First-principles data

| formula | case | method | remark | reaction energy of the ligand uptake step [eV] |
|---|---|---|---|---|
| CuCl(110) surface | reaction Cu* + NMe3(g) → Cu(NMe3)* at a top Cu atom (originally bonded to 3 Cl), in-plane supercell area: 1.60 nm2 | RPBE//r²SCAN+rVV10 | not checked against measurements; the whole slab distorted, so it may not be the real surface | -0.04 |
| HfF4(-111) | reaction Hf(NMe2)2* + F* + Ga(NMe2)3(g) → Hf(NMe2)3* + GaF(NMe2)2(g) at a top Hf atom (originally bonded to 6 F), 1.78 nm² cell | r²SCAN+rVV10 | not checked against measurements; a state may be metastable | 0.38 |
| LaCl3(10-10) surface | reaction La* + PEt3(g) → La(PEt3)* at a top La atom (originally bonded to 8 Cl), in-plane supercell area: 1.96 nm2 | RPBE//r²SCAN+rVV10 | not checked against measurements | -0.18 |
| ScF3(100) at its fivefold site | reaction Sc* + PEt3(g) → Sc(PEt3)* at a top Sc atom (originally bonded to 5 F), 1.62 nm² cell | ωB97M-V//r²SCAN+rVV10 | not checked against measurements; includes a rearrangement of the surface | -1.82 |